Computed values

r²SCAN+U+rVV10 run on KBiCrCl₆ (space group C2/c) finished: magnitude of e²qQ/h at the Bi site = 118 MHz, highest ν_NQR(Bi) = 19.6 MHz, chromium electric field gradient (V_zz) = -7.59 ×10²¹ V/m², Cr-site field-gradient asymmetry parameter = 0.03, magnitude of e²qQ/h at the Cr site = 27.5 MHz, highest ν_NQR(Cr) = 13.8 MHz
r²SCAN+rVV10 run on CsKHgS₂ (space group Cmme) finished: magnitude of e²qQ/h at the K site = 2.17 MHz, highest ν_NQR(K) = 1.08 MHz, sulfur electric field gradient (V_zz) = 16.5 ×10²¹ V/m², S-site field-gradient asymmetry parameter = 0.05, magnitude of e²qQ/h at the S site = 27.6 MHz, highest ν_NQR(S) = 13.8 MHz
r²SCAN+rVV10 run on BaCaSe₂ (space group R3̄m) finished: magnitude of e²qQ/h at the Ca site = 0.562 MHz, highest ν_NQR(Ca) = 0.121 MHz, selenium electric field gradient (V_zz) = -0.63 ×10²¹ V/m², Se-site field-gradient asymmetry parameter = 0.00
r²SCAN+rVV10 run on La2Sc2CBi2 (space group I4/mmm) finished: magnitude of e²qQ/h at the Bi site = 84.0 MHz, highest ν_NQR(Bi) = 14.0 MHz
DFT-r2SCAN run on SrGd₂PdO₅ (space group P4/mbm) finished: magnitude of e²qQ/h at the Gd site = 256 MHz, highest ν_NQR(Gd) = 135 MHz
DFT-r2SCAN run on Na₂Ni₂USe₄ (space group P1̄) finished: magnitude of e²qQ/h at the Ni site = 23.3 MHz, highest ν_NQR(Ni) = 12.6 MHz
DFT-r2SCAN run on Sr₂Au₆AlSi (space group R3̄m) finished: magnitude of e²qQ/h at the Al site = 8.08 MHz, highest ν_NQR(Al) = 2.42 MHz, silicon electric field gradient (V_zz) = 2.31 ×10²¹ V/m², Si-site field-gradient asymmetry parameter = 0.00
DFT-r2SCAN run on CaPtInGa (space group Cmc21) finished: magnitude of e²qQ/h at the In site = 139 MHz, highest ν_NQR(In) = 23.1 MHz, gallium electric field gradient (V_zz) = 6.49 ×10²¹ V/m², Ga-site field-gradient asymmetry parameter = 0.07, magnitude of e²qQ/h at the Ga site = 26.8 MHz, highest ν_NQR(Ga) = 13.4 MHz